crystal & system & method & remark & result \\
\hline
bare ruthenium(0001) & reaction [C2H3O2]* + MoCl5 → Cl* + [C2H3O2]MoCl4* at a full inhibitor layer of acetic acid (bound by AcOH → C2H3O2* + ½ H2; 7.6 per nm²), 1.57 nm² cell, gas at 10 Pa & transition-state theory on optB88-vdW//r²SCAN+rVV10 & not checked against measurements; each molecule is taken to wait as the bound ion; the adsorbed precursor is ionized, so this holds only at about one per cell; the product can fall back, so it assumes a further step that takes 1 s; with estimated vibrations & log10 of the net turnover frequency in s⁻¹ at 250 °C, neglecting competing reactions -16.5; log10 of the net turnover frequency in s⁻¹ at 400 °C, neglecting competing reactions -15.2; log10 of the net turnover frequency in s⁻¹ at 550 °C, neglecting competing reactions -15.0 \\
amorphous Si$_{3}$N$_{4}$, surface groups: 4.3 NH$_{2}$/nm² + 4.3 NH/nm² & reaction Ru(chd)(CO)3 → Ru(chd)(CO)2* + CO (Ru(chd)(CO)3 = tricarbonyl(1,3-cyclohexadiene)ruthenium) at a full inhibitor layer of acetylacetone (enol) (bound by Hacac + NH2* → C5H7O2* + NH3; 3.4 per nm²), less one molecule per cell,, 1.16 nm² cell, gas at 10 Pa & transition-state theory on HSE06-D3(BJ)//r²SCAN+rVV10 & not checked against measurements; a lower path may exist; from a constrained structure, not a true saddle; its edge-sharing tetrahedra may be unusually reactive; one patch of a glass that a learned potential made; the slab has a lower form; with estimated vibrations & log10 of the net turnover frequency in s⁻¹ at 150 °C, neglecting competing reactions -22.5; log10 of the net turnover frequency in s⁻¹ at 250 °C, neglecting competing reactions -18.4; log10 of the net turnover frequency in s⁻¹ at 350 °C, neglecting competing reactions -15.5 \\
amorphous HfO2 with 6.7 OH per nm² & reaction O-H* + HfCp2Me2 → O-Hf(C5H5)Me2* + CpH (HfCp2Me2 = bis(cyclopentadienyl)dimethylhafnium) at a full inhibitor layer of trimethoxy(propyl)silane (bound by Si(nPr)(OMe)3 + H* → SiC5H13O2* + CH4O; 2.5 per nm²), 1.19 nm² cell, gas at 10 Pa & transition-state theory on rev-vdW-DF2//r²SCAN+rVV10 & not checked against measurements; from a constrained structure, not a true saddle; one patch of a glass that a learned potential made; other bonds change too; the final products' energy is unknown; with estimated vibrations & log10 of the net turnover frequency in s⁻¹ at 150 °C, neglecting competing reactions -44.8; log10 of the net turnover frequency in s⁻¹ at 250 °C, neglecting competing reactions -36.8; log10 of the net turnover frequency in s⁻¹ at 350 °C, neglecting competing reactions -31.3 \\
amorphous SiO$_{2}$ with a methylated surface, used as a model of SiOCH, having 2.8 Si-CH$_{3}$ and 1.4 OH per square nanometer & reaction O-H* + Ru(cymene)(chd) → O-Ru(chd)(cymene·H)* (Ru(cymene)(chd) = (1,3-cyclohexadiene)(p-cymene)ruthenium), 1.45 nm² cell, gas at 10 Pa & transition-state theory on rev-vdW-DF2//r²SCAN+rVV10 & this method missed its lab check on sticking probabilities; a lower path may exist; one patch of a glass that a learned potential made; the product can fall back, so it assumes a further step that takes 1 s; the slab may have a lower form; with estimated vibrations & log10 of the net turnover frequency in s⁻¹ at 150 °C, neglecting competing reactions -16.6; log10 of the net turnover frequency in s⁻¹ at 250 °C, neglecting competing reactions -16.5; log10 of the net turnover frequency in s⁻¹ at 350 °C, neglecting competing reactions -16.5; log10 of the net turnover frequency in s⁻¹ at 450 °C, neglecting competing reactions -16.5 \\
non-crystalline Al$_{2}$O$_{3}$ with 7.2 surface OH groups per square nanometer & reaction O-H* + MoO2Cl2 → O-MoO2Cl* + HCl at a full inhibitor layer of isopropanol (bound by iPrOH + OH* → C3H7O* + H2O; 3.6 per nm²), less one molecule per cell,, 1.11 nm² cell, gas at 10 Pa & transition-state theory on HSE06-D3(BJ)//r²SCAN+rVV10 & not checked against measurements; one patch of a glass that a learned potential made; the slab has a lower form; with estimated vibrations & log10 of the net turnover frequency in s⁻¹ at 250 °C, neglecting competing reactions 1.7; log10 of the net turnover frequency in s⁻¹ at 400 °C, neglecting competing reactions 1.1; log10 of the net turnover frequency in s⁻¹ at 550 °C, neglecting competing reactions 0.8 \\
bare tungsten(110) & reaction HfCp(OMe)3 → Hf(C5H5)(OMe)2* + OMe* (HfCp(OMe)3 = (cyclopentadienyl)trimethoxohafnium), 1.13 nm² cell, gas at 10 Pa & transition-state theory on optB88-vdW//r²SCAN+rVV10 & r2SCAN+rVV10 missed its lab check on sticking probabilities; the product can fall back, so it assumes a further step that takes 1 s & log10 of the net turnover frequency in s⁻¹ at 150 °C, neglecting competing reactions 0.7; log10 of the net turnover frequency in s⁻¹ at 250 °C, neglecting competing reactions 0.6; log10 of the net turnover frequency in s⁻¹ at 350 °C, neglecting competing reactions 0.5; log10 of the net turnover frequency in s⁻¹ at 450 °C, neglecting competing reactions 0.5 \\
monoclinic ZrO$_{2}$($\bar{1}$11), hydroxylated (4.5 bridging OH per nm²) & reaction O-H* + Hf(NMe2)4 → O-Hf(NMe2)3* + HNMe2 (Hf(NMe2)4 = tetrakis(dimethylamido)hafnium) at a full inhibitor layer of butylphosphonic acid (bound by BuPO3H2 + OH* → PC4H10O3* + H2O; 4.5 per nm²), less one molecule per cell,, 1.33 nm² cell, gas at 10 Pa & transition-state theory on optB88-vdW//r²SCAN+rVV10 & not checked against measurements; a higher saddle may lie on the way; an unconfirmed saddle; the reference layer relaxed to a lower form; the separated products may be too high; with estimated vibrations & log10 of the net turnover frequency in s⁻¹ at 150 °C, neglecting competing reactions -15.0; log10 of the net turnover frequency in s⁻¹ at 250 °C, neglecting competing reactions -13.7; log10 of the net turnover frequency in s⁻¹ at 350 °C, neglecting competing reactions -12.8 \\
clean (100) surface of TiN & reaction RuCp2 → Ru(C5H5)* + C5H5* (RuCp2 = bis(cyclopentadienyl)ruthenium), 1.16 nm² cell, gas at 10 Pa & transition-state theory on rev-vdW-DF2//r²SCAN+rVV10 & this method missed its lab check on sticking probabilities; a structure isn't fully relaxed; with estimated vibrations & log10 of the net turnover frequency in s⁻¹ at 150 °C, neglecting competing reactions -18.3; log10 of the net turnover frequency in s⁻¹ at 250 °C, neglecting competing reactions -14.7; log10 of the net turnover frequency in s⁻¹ at 350 °C, neglecting competing reactions -12.3; log10 of the net turnover frequency in s⁻¹ at 450 °C, neglecting competing reactions -10.5 \\